Calculated properties

## NiAl (space group No. 221), step along [010] on the Al-ended (100) surface, unreconstructed single-layer step, vicinal (301) surface, terrace width 8.6 Å, second most stable edge termination in PBEsol at mid-range chemical potentials, lowest-coordinated atom Al (CN 6), 0.5 excess Al atoms per period relative to bulk and terraces
r²SCAN+rVV10 on rescaled PBEsol geometries results
remark: this method missed its lab check; may include a rearrangement that the flat terrace's cell can't make
step formation energy per period (chemical potentials midway between the pure elements' limits): 635 meV
step formation energy per length (chemical potentials midway between the pure elements' limits): 222.2 meV/Å
step formation energy per period (Ni-rich, at pure Ni's chemical potential): 979 meV
step formation energy per period (Al-rich, at pure Al's chemical potential): 290 meV

## amorphous In-Zn oxide (In:Zn = 1:3), O atom (bonded to 1 In and 3 Zn; 2.50 Å from the defect) at an O vacancy holding one H (charge -1; as H on metal; the missing O was bonded to 1 In and 3 Zn; nearest metals Zn at 1.5 Å, Zn at 1.8 Å, In at 2.0 Å, Zn at 2.5 Å and Zn at 3.1 Å)
LAK on r²SCAN geometries results
remark: such values missed their lab check; a learned potential made the glass; it may ionize in a larger cell; metals trap two of the electrons, and in HSE06 such forms are almost never as stable as charge +1
quadrupole coupling C_Q of ¹⁷O: 2.40 MHz

## gas-phase negative ion formation via e⁻ + CrO2(NH2)2 → CrO(NH2)2 + O⁻
PBE0-D3(BJ)//ωB97X-D3(BJ) results
remark: not checked against measurements; the double hybrid and the other functionals disagree; a structure keeps a stray imaginary mode
thermochemical threshold energy at 0 K: 3.02 eV

## the aqueous cleavage of the Si-O bond of Si(OH)3-OSiH3 (a cluster model of SiO2) by water, 3 further explicit waters, in pure water, associative path
DLPNO-CCSD(T)/CBS//B3LYP-D4 plus ωB97M-V/SMD solvation results
remark: this method missed its lab check; the change with temperature is unreliable
log10 of the Eyring rate per bond in s⁻¹ (80 °C, in pure water): -2.9
log10 of the Eyring rate per bond in s⁻¹ (160 °C, in pure water): -1.9

## diamond cubic Si, As_Si–Pt_Si center, charge -1, spin 1, about C3v symmetry, nucleus: Si with 4 Si at 2.36 Å, 5.93 Å from the atom with the most spin, mean of 6 alike
DD-PBE0 on HSE06 geometries results
remark: the ground state is unsure; sensitive to the k-mesh; the isotropic part lacks core polarization
isotropic ²⁹Si hyperfine coupling a: -22.0 MHz
axial ²⁹Si hyperfine coupling b (A∥ = a + 2b): -2.06 MHz

## interstitial O near the interface of amorphous Al2O3 on amorphous InGaZn4O7, 0.3 Å into the amorphous Al2O3 from interface 2, bonded to 1 Al + 1 O at charge 0, bonded to 2 Al + 1 Ga at charge -2
hybrid DFT (HSE06) results
remark: one site in one model; a metastable level; not converged with the cell's size; this method missed its lab check; includes rebonding
mass-weighted displacement ΔQ between the charge states (0/-1): 12.6 amu^½ Å

## C dangling bond (backed by three Si, a C adatom on the hollow site) near the interface of SiO2 on the polar faces of 4H-SiC (model 4), 0.5 Å into the amorphous SiO2 from interface 1, the Si face, (0001), of 4H-SiC against SiO2, total charge 0, reaction: C• + H2 → C-H + H
DFT (r2SCAN) results
remark: one path at one site in one model; the released atom ends up bonded, not free; the same calculation in HSE06 missed its lab check
energy of the initial state relative to the neutral dangling bond alone and H2 in the gas: 0.04 eV
energy of the transition state relative to the neutral dangling bond alone and H2 in the gas: 0.48 eV
energy of the final state relative to the neutral dangling bond alone and H2 in the gas: -2.19 eV
reaction energy from separated reactants to separated products: 0.08 eV

## gaseous Ru(CO)(N2), name: carbonyl(dinitrogen)ruthenium
ωB97M-V//ωB97X-D3(BJ) results
remark: the singlet is spin-contaminated, so the true gap is probably about twice this
electronic energy of the singlet relative to the triplet: 0.30 eV

## InP (space group F-43m), slip by 1/2[1-10] on (111), in the shuffle set, with 2×10²⁰ free holes per cm³
PBEsol on r²SCAN geometries results
remark: not checked against measurements
unstable stacking fault energy (also relaxed sideways): 791 mJ/m²

## adsorbate-free Mo(110), C atom (in C4H4S; bonded to H and 2 C, and to Mo of the surface; C-C 1.43 to 1.44 Å, C-surface Mo 2.25 Å) of reacted thiophene (rearranged), adsorption density 0.89 nm⁻²
r²SCAN ΔSCF on r²SCAN+rVV10 geometries results
remark: not checked against measurements; other products may be lower
core-level C 1s binding-energy shift (relative to C bonded to H and 2 C in gaseous thiophene, after adding the adsorbate-free surface's work function): -1.54 eV
initial-state part of the C 1s shift (relative to C bonded to H and 2 C in gaseous thiophene, after adding the adsorbate-free surface's work function): 1.45 eV
final-state (screening) part of the C 1s shift (relative to C bonded to H and 2 C in gaseous thiophene, after adding the adsorbate-free surface's work function): -2.99 eV

## Pca2₁ ZrO2 with 12.5% Sc on cation sites and 6.25% F on anion sites, 0 GPa, one Zr28Sc4O60F4 quasirandom supercell, spatially uniform +P to −P switching, cross-plane oxygen motion through Pbcm
DFT (r2SCAN) results
remark: not checked against measurements
switching barrier: 124.3 meV per formula unit
energy of the reversed state relative to the start, with the dopants left in place: -0.1 meV per formula unit
spontaneous polarization (half the charge switched along c): 63.6 μC/cm²

## the gas-phase reaction Rh(iPr-amd)(CO)2 + NH3 → Rh(NH2)(CO)2 + HiPr-amd, iPr-amd: N,N'-diisopropylacetamidinato
ωB97M(2)//PBE0-D3(BJ) results
remark: not checked against measurements
reaction enthalpy at 298 K: 156.1 kJ/mol

## amorphous HfO2 with 6.7 OH/nm², HfCl4 adsorbed on a full inhibitor layer of (dimethylamino)trimethylsilane (bound by SiMe3(NMe2) + H* → SiC3H9* + C2H7N; 2.5 per nm²), 1.19 nm² periodic slab, gas held at 10 Pa
transition-state theory on optB88-vdW//r²SCAN+rVV10 results
remark: not checked against measurements; one patch of a glass that a learned potential made; with estimated vibrations
log10 of the equilibrium fractional coverage by the intact molecule, ignoring reactions (250 °C): -4.0

## amorphous Si3N4, surface groups: 4.3 NH2/nm² + 4.3 NH/nm², (1,3-cyclohexadiene)(p-cymene)ruthenium adsorbed, in-plane cell area 1.16 nm²
r²SCAN+rVV10 results
remark: not checked against measurements; one patch of a glass that a learned potential made; the slab has a lower form
molecular adsorption energy (negative if bound): -1.03 eV

## gaseous TiF3⁻, anion of: titanium trifluoride
ωB97M-V//ωB97X-D3(BJ) results
ground-state spin multiplicity: 1

## Al-adatom-stabilized clean AlN(000-1)-(2×2) surface, reaction NH3(g) → NH2* + H* (dissociative adsorption; NH2 goes to the Al adatom and H to the N rest atom) at an adatom and the nearest rest atom (bare Al and bare N), in-plane supercell area 1.00 nm²
r²SCAN+rVV10 results
zero-point correction to the activation barrier (from the adsorbed state): -0.14 eV
zero-point correction to the transition-state energy (relative to the separated reactants): -0.02 eV
zero-point correction to the adsorption energy before reaction: 0.13 eV
zero-point correction to the reaction energy (from the separated reactants to the product): 0.05 eV